Simulation summary

crystal & space group & system & functional & remark & net magnetic moment [μB/atom] \\
\hline
Co1 Fe2 Pt1 & I$\bar{4}$m2 & - & HISS & doubtful: the cells may be in different spin or electronic states, so their differences needn't come from the stated change & 2.25 \\
CmPd$_{3}$ & - & (111)-oriented film, about 7 Å thick, with Pb for the outermost Cm & DFT (LDA) & - & 0.58 \\
Pu1 Ru1 & Pm$\bar{3}$m & - & MGGAC & doubtful & 2.13 \\
Fe3 Mn2 Pd1 (010) & C2/m & 7.0 Å film & DFT-HSE06 & - & 2.87 \\
Br4 Cl2 Re1 Tl2 (110) & C2/m & 23.0 Å film & DFT-PBEsol & not the ground state & 0.33 \\
Cr1 K1 S2 (11$\bar{2}$0) & P$\bar{3}$m1 & 7.2 Å film & HSEsol & - & 0.75 \\
tetragonal Heusler FeRh$_{2}$Sn (100) & - & 8.2 Å film & DFT-r2SCAN & - & 1.06 \\
Al5 Fe4 Ga1 (110) & P4/mmm & 6.2 Å film & DFT-PBEsol & - & 0.54 \\
Mn1 S2 & R$\bar{3}$m & - & OFR2 & - & 1.00 \\
Co1 Fe1 Hf2 Ni5 & P$\bar{1}$ & - & DFT-r2SCAN & - & 0.53 \\
Mn1 Pt7 Si2 (100) & I4/mmm & 7.9 Å film & DFT (LDA) & not the ground state & 0.42 \\
Hf2TiCrN4 & I-4m2 & - & HSE03 & - & 0.40 \\